Computed values

Si₂CN₄ (Aea2, No. 41), Rh incorporated on the Si sublattice by hybrid DFT (HSE06) -> minimum Rh–N interatomic distance in charge state +1 1.82 Å, Rh off-site displacement, q = +1 0.23 Å, minimum Rh–N interatomic distance in charge state 0 1.93 Å, Rh off-site displacement, q = 0 0.31 Å, minimum Rh–N interatomic distance in charge state -1 1.97 Å, Rh off-site displacement, q = -1 0.44 Å